First-principles data

compound; symmetry; system; functional; remark; result
Nb3Fe8Zn; P3m1; -; r²SCAN; -; "shear modulus 90 GPa; Young's modulus 230 GPa"
monoclinic Br4 Li1 Sb1; P2/m, No. 10; -; r²SCAN+rVV10; -; magnetic moment 0.0 μB per atom
Ta2VN5; P-1; -; r²SCAN; -; formation energy -1.0 eV per atom
LaRuF7; P-1; -; r²SCAN+rVV10; the magnetic order is undecided; magnetic moment 0.0 μB per atom
YbHgO2; P2/c; -; HSEsol; -; formation energy -2.1 eV per atom
MoSi2As4; P63/mmc; -; r²SCAN+rVV10; -; magnetic moment 0.0 μB per atom
orthorhombic Al7 La3; Cmcm, No. 63; -; r²SCAN; -; bulk modulus 65 GPa
monoclinic C1 Mn7; P2/m, No. 10; -; r²SCAN; -; magnetic moment 0.1 μB per atom
hexagonal C1 Re2; P6_3/mmc, No. 194; -; r²SCAN; -; "shear modulus 282 GPa; Young's modulus 693 GPa"
Cu3NiO6; P21/m; -; r²SCAN+U; -; formation energy -0.7 eV per atom
Mn3Pd; P63/mmc; (30-31) surface; r²SCAN; -; work function 4.2 eV
(10-10)-oriented hexagonal Fe1 Ni3 surface; P6_3/mmc, No. 194; -; r²SCAN; -; surface energy 2.3 J/m²